DFT results

Task: estimate the LAK on r2SCAN geometries result for a Zn atom (bonded to 4 O at 1.91 to 2.00 Å) in amorphous phase of InGaZnO₄ (3 K/ps quench) (quenched, defect-free, sample ID 4) (remark: such values missed their lab check; a learned potential made the glass; the sign means little, as η is near 1).
Answer: ⁶⁷Zn quadrupole coupling C_Q (eQV_zz/h) 17.1 MHz